[r²SCAN shifted to the HSE06 gap] lithium protactinium oxide Li2PaO3 in Cmmm, no. 65: refractive index for 589 nm light polarised parallel to the a-axis = 2.16, refractive index at 589 nm for light polarized along b = 2.12, refractive index nc at 589 nm = 2.10
[r²SCAN+rVV10 shifted to the HSE06 gap] HgSnBrCl in Pm: RI at 589 nm (30° from the c axis) = 2.72, n(589 nm) at 54° from the a axis = 3.01, refractive index at 589 nm for light polarized along b = 3.71
[r²SCAN+rVV10 shifted to the HSE06 gap] Tl2YP2S7 in C2/c, no. 15: RI at 589 nm (49° from the c axis) = 2.45, refractive index at 589 nm for light polarized along b = 2.55, n(589 nm) at 17° from the a axis = 2.57
[r²SCAN shifted to the HSE06 gap] HgNb2O6 in C2/m: refractive index at 589 nm for light polarized along b = 2.11, RI at 589 nm (25° from the c axis) = 2.21, n(589 nm) at 47° from the a axis = 2.31